DFT results

compound & system & method & remark & result \\
\hline
amorphous GeSe & reaction Ge-Se + NH3 → Ge-NH2 + H-Se of one molecule with one Ge-Se bond, at one 2.43 Å bond picked for a low transition state, with the attacked Ge bonded to 2 Se and 2 Ge, and the leaving Se to 2 Ge at an angle of 94° to the bond, in the product & r2SCAN+rVV10 & a learned potential made the glass; other bonds change too & distance of the departing selenium atom from the attacked germanium atom 3.94 Å; d(Ge–N) between the attacked atom and the N from the molecule 1.98 Å; distance between the N of the molecule and the transferred H 2.77 Å; r(leaving Se···transferred H) 1.48 Å \\
amorphous GeSe2 & reaction Ge-Se + HCl → Ge-Cl + H-Se of one molecule with one Ge-Se bond, at one 2.44 Å bond picked for a low transition state, with the attacked Ge bonded to 2 Se, and the leaving Se to 2 Ge at an angle of 94° to the bond, in the product & r2SCAN+rVV10 & a learned potential made the glass; the attacked bond doesn't fully break & distance of the departing selenium atom from the attacked germanium atom 2.92 Å; d(Ge–Cl) between the attacked atom and the Cl from the molecule 2.26 Å; distance between the Cl of the molecule and the transferred H 2.88 Å; r(leaving Se···transferred H) 1.48 Å \\